1. Ti₅Se₄ in I4/m, Pt dopant on a Ti site (12-fold site), substitution level 1/15: v2-sregTM DOS within ~0.4 eV of E_F 0.765 states/eV per atom